Computed values

Cd5Se4S (space group P3m1) by r2SCAN with spin-orbit coupling -> VB-edge spin splitting Δ_v from r2SCAN 0.000 meV, coefficient of the k-linear term in the valence-band-edge spin splitting calculated with r2SCAN 0.00 eV Å, Rashba-like share of the spin pattern at the top of the valence band (r2SCAN meta-GGA) 0.00 %, r²SCAN spin-splitting energy ΔE at the CBM 0.000 meV, coefficient of the k-linear term in the conduction-band-edge spin splitting calculated with r2SCAN 0.06 eV Å
InGaTe3 (space group Cc) by r2SCAN with spin-orbit coupling -> VB-edge spin splitting Δ_v from r2SCAN 0.000 meV, coefficient of the k-linear term in the valence-band-edge spin splitting calculated with r2SCAN 0.26 eV Å, Rashba-like share of the spin pattern at the top of the valence band (r2SCAN meta-GGA) 83 %, fraction of the valence-band-edge spin texture along a single axis (r2SCAN) 69 %, r2SCAN overall share of valence-band-edge spins along a single axis 69 %
CaCuSeF (space group P4/nmm) by r2SCAN with spin-orbit coupling -> VB-edge spin splitting Δ_v from r2SCAN 0.000 meV, coefficient of the k-linear term in the valence-band-edge spin splitting calculated with r2SCAN 0.00 eV Å, Rashba-like share of the spin pattern at the top of the valence band (r2SCAN meta-GGA) 0.00 %, r²SCAN spin-splitting energy ΔE at the CBM 0.000 meV, coefficient of the k-linear term in the conduction-band-edge spin splitting calculated with r2SCAN 0.00 eV Å
La17YBi6O36 (space group P1) by r2SCAN with spin-orbit coupling -> VB-edge spin splitting Δ_v from r2SCAN 0.000 meV, coefficient of the k-linear term in the valence-band-edge spin splitting calculated with r2SCAN 0.03 eV Å, Rashba-like share of the spin pattern at the top of the valence band (r2SCAN meta-GGA) 0.00 %, r²SCAN spin-splitting energy ΔE at the CBM 0.000 meV, coefficient of the k-linear term in the conduction-band-edge spin splitting calculated with r2SCAN 0.03 eV Å
Bi14WO24 (space group P1) by r2SCAN with spin-orbit coupling -> VB-edge spin splitting Δ_v from r2SCAN 51 meV, r²SCAN spin-splitting energy ΔE at the CBM 18 meV, coefficient of the k-linear term in the conduction-band-edge spin splitting calculated with r2SCAN 0.20 eV Å, r2SCAN Rashba fraction of the CBM spin texture 29 %, fraction of the CBM spin texture along a single axis (r2SCAN) 71 %
MgZn2Te3 (space group Cc) by r2SCAN with spin-orbit coupling -> VB-edge spin splitting Δ_v from r2SCAN 0.000 meV, coefficient of the k-linear term in the valence-band-edge spin splitting calculated with r2SCAN 0.01 eV Å, Rashba-like share of the spin pattern at the top of the valence band (r2SCAN meta-GGA) 0.00 %, r²SCAN spin-splitting energy ΔE at the CBM 0.000 meV, coefficient of the k-linear term in the conduction-band-edge spin splitting calculated with r2SCAN 0.02 eV Å
stannite-type CuZn2InS4 by r2SCAN with spin-orbit coupling -> VB-edge spin splitting Δ_v from r2SCAN 0.000 meV, coefficient of the k-linear term in the valence-band-edge spin splitting calculated with r2SCAN 0.07 eV Å, Rashba-like share of the spin pattern at the top of the valence band (r2SCAN meta-GGA) 0.00 %, r²SCAN spin-splitting energy ΔE at the CBM 0.000 meV, coefficient of the k-linear term in the conduction-band-edge spin splitting calculated with r2SCAN 0.02 eV Å
Rb2Pb2O3 (space group I213) by r2SCAN with spin-orbit coupling -> VB-edge spin splitting Δ_v from r2SCAN 0.000 meV, coefficient of the k-linear term in the valence-band-edge spin splitting calculated with r2SCAN 0.02 eV Å, Rashba-like share of the spin pattern at the top of the valence band (r2SCAN meta-GGA) 0.00 %, r²SCAN spin-splitting energy ΔE at the CBM 33 meV, coefficient of the k-linear term in the conduction-band-edge spin splitting calculated with r2SCAN 0.56 eV Å